adsorbed IrF₆ on Ir(111) with preadsorbed C₂H₅ at 4.8 per nm², A = 1.03 nm² by r2SCAN+rVV10//rev-vdW-DF2 (remark: the same calculation in rev-vdW-DF2 missed its lab check on clean surfaces) => ΔE_ads (negative for stable adsorption) -3.18 eV, ΔE_ads relative to the clean surface (positive = weaker adsorption) -0.27 eV
adsorbed N₂H₄ on Rh(211) with preadsorbed CH₂CHCH₂ at 2.8 per nm², A = 1.07 nm² by RPBE//rev-vdW-DF2 (remark: the same calculation in rev-vdW-DF2 missed its lab check on clean surfaces) => ΔE_ads (negative for stable adsorption) -0.14 eV, ΔE_ads relative to the clean surface (positive = weaker adsorption) 0.79 eV
SiI₂(ads) on the mixed Mo–Si termination of tetragonal MoSi₂(110) by RPBE//rev-vdW-DF2 (remark: the same calculation in rev-vdW-DF2 missed its lab check; some starts fell apart, so it may be short-lived) => ΔE_ads (negative for stable adsorption) -2.09 eV, ΔE_f (vs. HI(g), SiH₄(g), H₂(g)) -2.12 eV
atomic I adsorbed on Co/Si-terminated CoSi(100) precovered with 1.9 (EtCp) per nm², 1.56 nm² cell by rev-vdW-DF2 (remark: this method missed its lab check on clean surfaces) => ΔE_ads (negative for stable adsorption) -2.82 eV
HCl on Al/Ir-terminated IrAl(110) in the presence of preadsorbed chlorine (7.8 × 10¹⁴ atoms/cm²), A = 1.02 nm² by rev-vdW-DF2 (remark: this method missed its lab check on clean surfaces) => ΔE_ads (negative for stable adsorption) -0.16 eV, ΔE_ads relative to the clean surface (positive = weaker adsorption) 0.11 eV
N2O adsorbed on Mo(110) precovered with 2.9 (CH3)3CN per nm², 1.75 nm² cell by optB88-vdW//rev-vdW-DF2 (remark: the same calculation in rev-vdW-DF2 missed its lab check on clean surfaces; an adsorbed state may be short-lived; it may split as it lands) => ΔE_ads (negative for stable adsorption) -2.43 eV
N2H4 adsorbed on Ru(10-15) precovered with 1.2 chd per nm², 1.69 nm² cell, chd: 1,3-cyclohexadiene by RPBE//rev-vdW-DF2 (remark: the same calculation in rev-vdW-DF2 missed its lab check on clean surfaces) => ΔE_ads (negative for stable adsorption) -0.82 eV
acetic acid adsorbed on fluorinated wurtzite ZnO(0001), with 5.6 bridging F per nm², 0.92 intact molecules per nm² by rev-vdW-DF2//r2SCAN+rVV10 (remark: not checked against measurements; the slab has an unscreened polarization field; at best metastable, as a reacted form is lower in r2SCAN+rVV10) => binding energy to the surface (negative if bound) -1.39 eV
atomic I adsorbed on Si-terminated CoSi2(111) precovered with 3.4 (EtCp) per nm², A = 1.49 nm² by RPBE//rev-vdW-DF2 (remark: the same calculation in rev-vdW-DF2 missed its lab check on clean surfaces; the layer has a lower arrangement that the search missed) => ΔE_ads (negative for stable adsorption) -1.98 eV
BCl₃ on the (0001) face of β-Si₃N₄ carrying 6.0 Si–H and 6.0 NH per square nanometre, 0.67 intact molecules per nm² by r2SCAN+rVV10 (remark: not checked against measurements) => binding energy to the surface (negative if bound) -0.50 eV
Al(CH3)ClI adsorbed on Al/Cu-terminated θ-CuAl2(101) by r2SCAN+rVV10//rev-vdW-DF2 (remark: the same calculation in rev-vdW-DF2 missed its lab check) => ΔE_ads (negative for stable adsorption) -1.81 eV, reaction energy of formation from solid aluminum and the gases CH₄, HCl, HI and H₂ -3.24 eV
GeH4 adsorbed on bare GaN(10-10), coverage 1.01 per nm², intact by r2SCAN+rVV10 (remark: not checked against measurements; at best metastable, as a reacted form is lower in r2SCAN+rVV10) => binding energy to the surface (negative if bound) -0.51 eV
atomic N adsorbed on AlN(10-10), with one F on each top Al and one H on each top N, coverage of 1.08 nm⁻² by RPBE-D3//r2SCAN+rVV10 (remark: not checked against measurements; a bond of the surface opens) => binding energy to the surface (negative if bound) -2.02 eV, adsorption energy referenced to half a gas-phase N₂ molecule 3.04 eV
B2H6 adsorbed on hydroxylated β-Ga2O3(010), with 5.8 terminal OH and 5.8 bridging OH per nm², coverage 0.73 per nm², intact by rev-vdW-DF2//r2SCAN+rVV10 (remark: not checked against measurements) => binding energy to the surface (negative if bound) -0.38 eV
Al(C₂H₅)₂(C5H7O2) on the Al-terminated NiAl(100) surface, acac: acetylacetonate by optB88-vdW//rev-vdW-DF2 (remark: the same calculation in rev-vdW-DF2 missed its lab check) => ΔE_ads (negative for stable adsorption) -3.36 eV, formation energy ΔE_f with respect to solid aluminum and gaseous CH₄, H₂O and H₂ 2.48 eV
RuO4 adsorbed on Ge(100)-(2×1), with one OH and one H on each dimer, and every OH on the same side of the row, coverage 0.78 per nm², intact by HSE06-D3//r2SCAN+rVV10 (remark: not checked against measurements; the gap nearly closes, so it's sensitive to the cell and method; at best metastable, as a reacted form is lower in r2SCAN+rVV10) => binding energy to the surface (negative if bound) -0.70 eV
SiCl4 adsorbed on Ni/Si-terminated NiSi(111) precovered with 6.9 Cl per nm², 1.16 nm² cell by rev-vdW-DF2 (remark: this method missed its lab check on clean surfaces) => ΔE_ads (negative for stable adsorption) -0.37 eV, ΔE_ads relative to the clean surface (positive = weaker adsorption) 0.04 eV
PF3 adsorbed on Al/Rh-terminated RhAl(110) precovered with 5.9 Al(CH3) per nm², 1.01 nm² cell by r2SCAN+rVV10//rev-vdW-DF2 (remark: the same calculation in rev-vdW-DF2 missed its lab check on clean surfaces; the layer rearranges into a higher form than its reference, and a lower one may exist) => ΔE_ads (negative for stable adsorption) -1.37 eV, ΔE_ads relative to the clean surface (positive = weaker adsorption) 0.77 eV